Calculated properties

r2SCAN+rVV10 predicts that the band of the antisymmetric deformation of CH3 bonded to Si (6 modes per cell) at the reacting site before the step O-H* + HfCl4 → O-HfCl3* + HCl on α-cristobalite SiO2(101) with 2.4 OSiMe3 and 2.4 OH per nm² (1.6 nm² cell) (remark: such values missed their lab check in r2SCAN+rVV10; one of several forms of this termination) has an intensity-weighted ⟨ν̃_harm⟩ of 1446 1/cm and a harmonic wavenumber with deuterium substituted for hydrogen of 1044 1/cm.